DFT results

Q: What does DFT (r2SCAN) give for In:CdS in the wurtzite (P6₃mc) structure at [In] = 2.8×10²⁰ cm⁻³, i.e. 1.39% of the Cd sites (ordered neutral dopants, r2SCAN+rVV10 lattice parameters of the pristine host, spin-orbit coupling neglected) (remark: the same calculation in HSE06 missed its lab check)?
A: The optical effective mass along c (undoped host with as many electrons in rigid bands) is 0.287 m_e and the optical effective mass perpendicular to c (undoped host with as many electrons in rigid bands) is 0.314 m_e.